Formula	Symmetry	System	Theory	Remark	Result
Sc-site Cu at the commensurate Al<sub>3</sub>Sc(111)/TaN(0001) heterointerface, with TaN in the WC structure type and N-terminated	-	one solute atom per 0.87 nm², matched at 1:4 surface cells, rotated by 0°, TaN strained by -1.6% and -1.6%	r2SCAN meta-GGA	this method missed its lab check; an idealized interface, with no sites tried inside the TaN; the conductor would break within itself first; the fracture surfaces are metastable	change in Griffith work of interfacial separation per solute atom (Rice-Wang, negative if embrittling), solute on the TaN fracture surface 0.98 eV; ΔW<sub>sep</sub> (solute on the TaN fracture surface) 0.18 J m⁻²
cubic nickel monoaluminide	Pm-3m, cubic	in shear on (112) along [11-1], other stresses relaxed	r2SCAN meta-GGA	past the first instability in r2SCAN	strain perpendicular to the slip plane at a shear strain of 35% 5.0 %